Simulation summary

At the PBEsol level, tetragonal CoCu<sub>5</sub>Ni<sub>2</sub> (I4/mmm) shows a mean atomic volume of 11 A^3/atom.
According to PBEsol, orthorhombic Ni<sub>6</sub>Cu<sub>5</sub>Al (Immm) (under uniaxial strain of -1% in the [010] direction) has a mean atomic volume of 11 A^3/atom.